| Crystal | Space group | System | Method | Result |
|---|---|---|---|---|
| Y2Fe4Si3Ge | Amm2 | +2.4% biaxial strain in the (001) plane | r2SCAN | maximum distance from Si to its first-shell neighbors 2.269 Å; out-of-plane strain normal to (001) -1.837 % |
| PbSiGe2 | C2/m | +3% uniaxial strain along [010] | r2SCAN | maximum distance from Si to its first-shell neighbors 2.689 Å; strain averaged over the two transverse directions -0.719 % |
| ordered Si<sub>0.5</sub>Ge<sub>0.5</sub> | #51 | - | r2SCAN | maximum distance from Si to its first-shell neighbors 2.401 Å |
| ordered Ge<sub>0.25</sub>Si<sub>0.75</sub> | #10 | -0.5% biaxial strain in the (010) plane | HSE06 | maximum distance from Si to its first-shell neighbors 2.404 Å; out-of-plane strain normal to (010) 0.226 % |
| Si3C | Imm2 | - | r2SCAN | maximum distance from Si to its first-shell neighbors 2.286 Å |
| ordered Ge<sub>0.5</sub>Si<sub>2.5</sub>C | #25 | +2.4% uniaxial strain along [100] | r2SCAN | maximum distance from Si to its first-shell neighbors 2.293 Å; strain averaged over the two transverse directions -0.515 % |
| ordered Si<sub>0.5</sub>Sn<sub>0.5</sub> | #69 | +1.6% biaxial strain in the (010) plane | r2SCAN | maximum distance from Si to its first-shell neighbors 2.637 Å; out-of-plane strain normal to (010) -1.348 % |
| SiO<sub>2</sub> | #72 | - | r2SCAN | maximum distance from Si to its first-shell neighbors 1.622 Å |